Simulation summary

| Formula | Symmetry | System | Theory | Remark | Result |
|---|---|---|---|---|---|
| Cu<sub>2</sub>Al<sub>3</sub> intermetallic | #164 | -1.6% biaxial strain in the (0001) plane | EAM (force field) | without LO-TO splitting | ω<sub>max</sub>(Γ) 313 cm^-1 |
| monoclinic hafnium oxide | #14 | at 9 GPa | DFT (PBEsol) | - | d<sub>max</sub> from O to its first coordination shell 2.172 Å; relative volume variation -5.029 % |
| Al7Ga2P3As6 | Cm | -1.5% uniaxial strain along [100] | GLLB-SC | - | electron effective mass 0.35 mₑ |
| cesium rubidium manganese chloride CsRbMnCl<sub>4</sub> | #107 | spins ferromagnetic | DFT (PBE) | - | elastic constant C<sub>33</sub> 31.71 GPa; elastic constant C<sub>44</sub> 5.12 GPa; largest local spin magnetic moment μ<sub>spin</sub> 4.469 μB; ν<sub>H</sub> 0.305; longitudinal acoustic velocity (polycrystalline average) 3.037 km s⁻¹; polycrystalline transverse sound velocity 1.610 km s⁻¹ |
| BiSbSTe2 | - | sheet, +3% biaxial strain in its plane | DFT (PBEsol) | doubtful | ionisation energy 5.37 eV |
| cadmium zinc sulfide CdZnS<sub>2</sub> | #156 | - | MACE-MPA-0 (machine-learned potential) | - | polycrystalline shear modulus in the Voigt-Reuss-Hill approximation 21.48 GPa; Young's modulus (Voigt–Reuss–Hill average) 57.29 GPa; elastic constant C<sub>11</sub> 84.79 GPa; elastic constant C<sub>12</sub> 44.74 GPa; elastic constant C<sub>13</sub> 36.72 GPa; elastic constant C<sub>33</sub> 113.1 GPa |
| tin silicide Sn<sub>9</sub>Si<sub>7</sub> | #35 | +1.6% biaxial strain in the (001) plane | DFT (PBEsol) | - | d<sub>max</sub> from Sn to its first coordination shell 2.787 Å; ε<sub>⊥</sub> (normal to the (001) plane) -1.518 % |
| magnesium cadmium lead oxide MgCdPb<sub>2</sub>O<sub>6</sub> | #146 | - | r2SCAN meta-GGA | - | electron effective mass 0.16 mₑ |
| lithium lanthanum vanadium oxide LiLaV<sub>2</sub>O<sub>7</sub> | #119 | - | PBEsol+U | - | mean atomic volume 11.7 Å3/atom |
| Cu<sub>2</sub>AgIn intermetallic | #216 | - | PET-OMat-S (machine-learned potential) | - | elastic constant C<sub>11</sub> 93.42 GPa; elastic constant C<sub>12</sub> 97.16 GPa; elastic constant C<sub>44</sub> 39.34 GPa |
| Hf<sub>5</sub>CN<sub>4</sub> | #166 | -3.6% biaxial strain in the (0001) plane | DFT (PBEsol) | - | cell parameter a 3.086 Å; c 40.28 Å; ρ<sub>calc</sub> 14.41 g/cm³; ⟨d<sub>NN</sub>⟩ 2.221 Å; distance from carbon to the closest atom in its first coordination shell 2.223 Å; d<sub>max</sub> from C to its first coordination shell 2.223 Å |
| CoNi<sub>2</sub>Al<sub>3</sub> intermetallic | #10 | - | DFT-LDA | doubtful: it includes the strain energy of another functional's geometry | relative energy E<sub>rel</sub> (reference: P21/m ordering) 2.679 meV per atom |
| W2SSeTe2 | P3m1 | - | r²SCAN+D3(BJ) | - | hole effective mass m<sub>h</sub>* harmonically averaged over directions 0.803 mₑ |
| carbon (C) | - | sheet, -1% biaxial strain in its plane | HSE06 hybrid DFT | doubtful | work function Φ 4.17 eV |
| LaCoAl2 | Cmmm | - | DFT (PBE) | - | formation energy -0.40 eV per atom |
| Ge2BiSb3Te8 | Cm | - | HSE06@PBE | doubtful: the step to a band edge, which was taken from another method's bands, may not hold here | calculated E<sub>g</sub> 0.35 eV |